Calculated properties

## NiRuF₅ (C2/c, #15)
r2SCAN+U shifted to the HSE06 gap results
theoretical onset above band gap: 0.83 eV
onset of direct absorption at 10 per μm: 5.19 eV
direct absorption at 589 nm: 0.00 per μm
efficiency of an ideal solar cell 0.5 μm thick by direct absorption: 2.6 %

## K₃CeNp₂Te₆ (C2/m, #12)
r2SCAN+rVV10 shifted to the HSE06 gap results
theoretical onset above band gap: 0.56 eV
onset of direct absorption at 10 per μm: 2.34 eV
direct absorption at 589 nm: 1.9 per μm
efficiency of an ideal solar cell 0.5 μm thick by direct absorption: 14.6 %

## RbTlAu₂S₂ (Amm2, #38)
r2SCAN+rVV10 shifted to the HSE06 gap results
theoretical onset above band gap: 0.19 eV
onset of direct absorption at 10 per μm: 3.21 eV
direct absorption at 589 nm: 1.1 per μm
efficiency of an ideal solar cell 0.5 μm thick by direct absorption: 19.1 %

## CuScTe₂ (P3m1, #156)
r2SCAN+rVV10 shifted to the HSE06 gap results
theoretical onset above band gap: 0.66 eV
onset of direct absorption at 10 per μm: 1.64 eV
direct absorption at 589 nm: 32 per μm
efficiency of an ideal solar cell 0.5 μm thick by direct absorption: 14.4 %

## CsAsCl₆ (C2/c, #15)
r2SCAN+rVV10 shifted to the HSE06 gap results
theoretical onset above band gap: 0.21 eV
onset of direct absorption at 10 per μm: 3.03 eV
direct absorption at 589 nm: 0.00 per μm
efficiency of an ideal solar cell 0.5 μm thick by direct absorption: 7.2 %

## RaWN₃ (C2/m, #12)
r2SCAN shifted to the HSE06 gap results
theoretical onset above band gap: 0.09 eV
onset of direct absorption at 10 per μm: 2.40 eV
direct absorption at 589 nm: 0.00 per μm
efficiency of an ideal solar cell 0.5 μm thick by direct absorption: 18.2 %

## C₃₀H₄₀S₈ (P1̄, #2)
r2SCAN+rVV10 shifted to the HSE06 gap results
theoretical onset above band gap: 0.00 eV
onset of direct absorption at 10 per μm: 2.31 eV
direct absorption at 589 nm: 0.00 per μm
efficiency of an ideal solar cell 0.5 μm thick by direct absorption: 13.7 %

## KMnPaO₅ (C2/c, #15)
r2SCAN+U shifted to the HSE06 gap results
theoretical onset above band gap: 0.10 eV
onset of direct absorption at 10 per μm: 3.19 eV
direct absorption at 589 nm: 0.00 per μm
efficiency of an ideal solar cell 0.5 μm thick by direct absorption: 17.2 %

## InNpCl₅ (C2/c, #15)
r2SCAN+rVV10 shifted to the HSE06 gap results
theoretical onset above band gap: 0.14 eV
onset of direct absorption at 10 per μm: 4.03 eV
direct absorption at 589 nm: 0.00 per μm
efficiency of an ideal solar cell 0.5 μm thick by direct absorption: 9.7 %

## AgPS₄ (P1̄, #2)
r2SCAN+rVV10 shifted to the HSE06 gap results
theoretical onset above band gap: 0.43 eV
onset of direct absorption at 10 per μm: 1.97 eV
efficiency of an ideal solar cell 0.5 μm thick by direct absorption: 20.4 %

## Li₂CePN (I4/mcm, #140)
r2SCAN shifted to the HSE06 gap results
theoretical onset above band gap: 0.31 eV
onset of direct absorption at 10 per μm: 1.71 eV
direct absorption at 589 nm: 16 per μm
efficiency of an ideal solar cell 0.5 μm thick by direct absorption: 19.8 %

## AgInS₂ (R3̄m, #166)
r2SCAN shifted to the HSE06 gap results
theoretical onset above band gap: 0.05 eV
onset of direct absorption at 10 per μm: 3.26 eV
direct absorption at 589 nm: 1.8 per μm
efficiency of an ideal solar cell 0.5 μm thick by direct absorption: 24.8 %